First-principles data

HSE06 predicts that GaRa₃N₃ (P6₃/m) has a calculated lowest direct bandgap of 0.59 eV. MS2 gives SnIF (P4/nmm) a calculated lowest direct bandgap of 2.05 eV. HSE06 gives Sc₃BiSe₆ (C2/m) a calculated lowest direct bandgap of 2.53 eV, a bandgap calculated with spin–orbit coupling (SOC) of 1.56 eV and a ρ of 5.11 g cm⁻³. HSE06 gives AlGeTaO₆ (P4₂nm) a calculated lowest direct bandgap of 3.79 eV. HSE06 gives monoclinic Ga₂Se₃ a calculated lowest direct bandgap of 2.10 eV, a bandgap calculated with spin–orbit coupling (SOC) of 2.03 eV, a ρ of 4.90 g cm⁻³ and an energy relative to the most stable decomposition products of -16 meV/atom. Measurements on it find a band gap of 1.98 eV (β, 300 K, electrical) and a band gap of 1.98 eV (β, 300 K, indirect, optical absorption). HSE06 predicts that GeTe (P2₁3) has a calculated lowest direct bandgap of 1.10 eV. HSE06 predicts that anatase HfO2 (I41/amd) has a calculated lowest direct bandgap of 6.39 eV, a ρ of 8.30 g cm⁻³ and an energy relative to the most stable decomposition products of 9 meV/atom. When HfO2 (phase not stated) is measured, the smallest direct gap is 5.9 eV and the density is 10.2 g/cm³. HSE06 gives V₃Al₂Na₃O₁₂ (Ia-3d) a calculated lowest direct bandgap of 4.93 eV. HSE06 gives GaAgGeSiP₄ (I-4) a calculated lowest direct bandgap of 1.36 eV and a bandgap calculated with spin–orbit coupling (SOC) of 1.24 eV. HSE06 gives GeTc₂O₆ (P-31m) a calculated lowest direct bandgap of 2.93 eV and a bandgap calculated with spin–orbit coupling (SOC) of 2.87 eV. r2SCAN predicts that ZnMg₂O₃ (I4/mmm) has a calculated lowest direct bandgap of 4.21 eV. HSE06 gives CaCoN (P42/mmc) a calculated lowest direct bandgap of 0.74 eV. HSE06+D3 gives BiLiCs₂ (P6₃/mmc) a calculated lowest direct bandgap of 1.01 eV, a ρ of 4.96 g cm⁻³ and an energy relative to the most stable decomposition products of 92 meV/atom. HSE06 predicts that Au₂Cd₂O₇ (Fd-3m) has a calculated lowest direct bandgap of 1.33 eV, a ρ of 9.16 g cm⁻³ and an energy relative to the most stable decomposition products of 241 meV/atom. HSE06 predicts that AgLaO₂ (R-3m) has a calculated lowest direct bandgap of 4.28 eV. r2SCAN+rVV10 gives alpha-AgVO3 (C2/c) a calculated lowest direct bandgap of 2.09 eV. HSE06 predicts that Zn₃Tl₂Se₄ (P2/c) has a calculated lowest direct bandgap of 2.26 eV. HSE06 gives SnAl₂S₄ (C2/c) a calculated lowest direct bandgap of 2.66 eV and a ρ of 3.10 g cm⁻³. HSE06 predicts that Be₂GeSiN₄ (Pmc2₁) has a calculated lowest direct bandgap of 5.88 eV, a bandgap calculated with spin–orbit coupling (SOC) of 5.88 eV, a ρ of 4.18 g cm⁻³ and an energy relative to the most stable decomposition products of 11 meV/atom. HSE06+D3 gives Pd₃P₄S₂ (Pbca) a calculated lowest direct bandgap of 1.63 eV, a ρ of 5.56 g cm⁻³ and an energy relative to the most stable decomposition products of 11 meV/atom. HSE06 gives marcasite-type OsP₂ (Pnnm) a calculated lowest direct bandgap of 1.81 eV. HSE06 predicts that InBaP₂N₅ (P2₁2₁2₁) has a calculated lowest direct bandgap of 3.77 eV. HSE06 predicts that IrOs₃HoP₁₂ (R-3) (remark: 4f levels left out) has a calculated lowest direct bandgap of 0.67 eV. r2SCAN gives ZrBaSe₃ (P6₃) a calculated lowest direct bandgap of 0.45 eV and a bandgap calculated with spin–orbit coupling (SOC) of 0.32 eV.